First-principles data

AsGaSr in P3m1 was studied in GGA-PBEsol, where its wavenumber of the lowest-lying optical phonon at the Brillouin zone centre (negative if imaginary) equals 120.1 cm-1.

AlPd in Pmmn was studied in r²SCAN, where its wavenumber of the lowest-lying optical phonon at the Brillouin zone centre (negative if imaginary) equals 98.31 cm-1.

Ba₂CaMgSe₄ in P2/m was studied in HSE06, where its calculated smallest direct gap equals 2.684 eV.

Within GGA-PBEsol, GaP in P6₃/mmc (under 2 GPa pressure) is found to have a density of states within about 0.2 eV of the Fermi energy of 0.356 states/eV per atom and a Fermi-surface average of v_F of 7.747 10⁵ m/s.

Within LDA, FrNa₂O₄Ta in I4̄2m is found to have a volume of 17.4 Å3/atom.

GaInNa₂Te₄ in I4̄2m was studied in PET-MAD-S 1.6 (machine-learned potential), where its enthalpy of formation equals -0.72 eV/atom.

Within HSE06, Ga₄LuTi₂ in I4/mmm is found to have a calculated electronic band gap of 0.00 eV.

Within r²SCAN, CaCd₃F₈ in Pm3̄m is found to have a theoretical density of 5.531 g/cm³, an average nearest-neighbor distance of 2.345 Å, a unit-cell edge length a of 5.417 Å, an avg. distance from Ca to its 8 NNs of 2.349 Å and an avg. distance from Cd to its 8 NNs of 2.344 Å.

Rb2PdF3Cl in Amm2 was studied in r²SCAN, where its wavenumber of the lowest-lying optical phonon at the Brillouin zone centre (negative if imaginary) equals 69.09 cm-1.

Within GGA-PBEsol, BaNi2As2 in C2/m is found to have an enthalpy of formation of -0.70 eV/atom.

Pt₂Se₄Te₂W in C2/m was studied in rev-vdW-DF2 (remark: doubtful: it includes the strain energy of another functional's geometry), where its enthalpy of formation equals -0.13 eV/atom.

CaCsP in P4/nmm (ε_biax = -0.5% in the (001) plane) was studied in optB88-vdW, where its energy relative to the unstrained structure equals 0.247 meV per atom and its average of the two in-plane principal stresses (tension taken as positive) equals -0.241 GPa.

Ir₄MgY in F4̄3m was studied in PET-OMat-S (machine-learned potential), where its enthalpy of formation equals -0.55 eV/atom.

Within r²SCAN+SOC, CdPb₂SSe₂ in Imm2 (remark: doubtful: it includes the strain energy of another functional's geometry) is found to have an enthalpy of formation of -0.58 eV/atom.

YCuInGa4 in P4/mmm was studied in SevenNet-0 (machine-learned potential), where its wavenumber of the lowest-lying optical phonon at the Brillouin zone centre (negative if imaginary) equals 47.19 cm-1.

Within GGA-PBEsol, Al₄HfTa₂ in I4/mmm is found to have a bulk elastic modulus of 145 GPa.